Ni₂AgSn (Fm3̄m) | r2SCAN meta-GGA | volume: 14.3 Å³/atom